DFT results

trigonal Zr6RuBi2 [P31m], titanium dopant on a zirconium site (13-fold site), 1 of 18 replaced
functional: DFT-HSE06
remark: doubtful: this method may have relaxed the cell to another structure than the given one
ΔE_sub: 0.50 eV

rhombohedral Mg2Ta2Ir3 [R-3m], silver dopant on an iridium site (11-fold site), 1 of 12 replaced
functional: DFT-PBEsol
ΔE_sub: 2.32 eV

tetragonal ditungsten boride (W2B) [I4/mcm], rhenium dopant on a tungsten site, 1 of 16 replaced
functional: r2SCAN+SOC
ΔE_sub: 0.11 eV

In5AsSb4 [I-4], Sn substituting for Sb, 1 in 12
functional: DFT (LDA)
remark: doubtful: it includes the strain energy of another functional's geometry
ΔE_sub: 0.64 eV

rhombohedral TaWMoP3 [R3], hafnium dopant on a tungsten site, 1 of 4 replaced
functional: rMS-RPBEl
remark: doubtful: it includes the strain energy of another functional's geometry
ΔE_sub: -1.62 eV

MgFeRh4Al2 [P4/mmm], Zn substituting for Al (site 1 of 2), 1 in 8
functional: DFT-PBEsol
ΔE_sub: 1.57 eV

Bi3TeSe3 [P21/m], Sb substituting for Bi (next to 4 Se and 2 Te), 1 in 12
functional: PET-OMat-S (machine-learned potential)
ΔE_sub: 0.23 eV

tetragonal VWSn [I4/mmm], titanium dopant on a vanadium site, 1 of 10 replaced
functional: r2SCAN+D3(BJ)-ATM
ΔE_sub: -0.24 eV

orthorhombic Ca2TaIr4Ga3 [C222], mercury dopant on a gallium site (4-fold site), 1 of 9 replaced
functional: DFT-PBEsol
remark: doubtful: it relaxed to a cell whose proportions differ from the given one's by over 8%
ΔE_sub: 1.91 eV

tetragonal Cs2NbBr2I4 [I4/mmm], bismuth dopant on a niobium site, 1 of 4 replaced
functional: DFT-r2SCAN
ΔE_sub: 0.13 eV

tetragonal MgIn2Po4 [I-4], sodium dopant on a magnesium site, 1 of 5 replaced
functional: DFT-PBEsol
ΔE_sub: 0.73 eV

orthorhombic RuAl6 [Cmcm], germanium dopant on a ruthenium site, 1 of 4 replaced
functional: SOGGA11
remark: doubtful: it includes the strain energy of another functional's geometry
ΔE_sub: 3.70 eV

monoclinic MgHg2STe2 [Cm], phosphorus dopant on a tellurium site (next to 3 Hg and 1 Mg), 1 of 12 replaced
functional: r2SCAN+SOC
remark: doubtful: it includes the strain energy of another functional's geometry
ΔE_sub: 1.29 eV

monoclinic ordered InP0.375As0.625 [Cm], mercury dopant on an indium site (site 6 of 6), 1 of 16 replaced
functional: SCAN+rVV10
remark: doubtful: it includes the strain energy of another functional's geometry
ΔE_sub: 1.40 eV

güggenite (MgCu2O3), antimony dopant on a magnesium site, 1 of 8 replaced
functional: PET-MAD-S 1.6 (machine-learned potential)
ΔE_sub: 4.15 eV

orthorhombic ScCuZrSe4 [Imma], cadmium dopant on a scandium site, 1 of 4 replaced
functional: PET-MAD-S 1.6 (machine-learned potential)
ΔE_sub: 3.80 eV

hexagonal Mo2Ga2C [P63/mmc], lithium dopant on a gallium site, 1 of 16 replaced
functional: DFT-r2SCAN
ΔE_sub: 1.02 eV

hexagonal ScAg3Zn2 [P63/mmc], tungsten dopant on a scandium site, 1 of 6 replaced
functional: PET-MAD-S 1.6 (machine-learned potential)
ΔE_sub: 3.64 eV

tetragonal FeIr4ZnGa2 [P4/mmm], tin dopant on a gallium site (site 1 of 2), 1 of 8 replaced
functional: DFT-r2SCAN
ΔE_sub: 1.14 eV

trigonal BiB2O4F [P32], indium dopant on a boron site (next to 1 F and 3 O), 1 of 6 replaced
functional: TM
remark: doubtful: it includes the strain energy of another functional's geometry
ΔE_sub: 3.52 eV

double perovskite Sr2AlTaO6 [Fm-3m], Lu substituting for Sr, 1 in 8
functional: r2SCAN+rVV10
ΔE_sub: 2.12 eV

tetragonal NaMnBi [P4/nmm], arsenic dopant on a bismuth site, 1 of 8 replaced
functional: DFT-PBEsol
ΔE_sub: -0.88 eV

cubic IrSn2 [Fm-3m], antimony dopant on a tin site, 1 of 16 replaced
functional: vdW-DF3-opt2
ΔE_sub: 0.08 eV

orthorhombic silver thiophosphate (Ag3PS4) [Pmn21], cobalt dopant on a silver site (site 2 of 2), 1 of 12 replaced
functional: PET-OMat-S (machine-learned potential)
ΔE_sub: 0.59 eV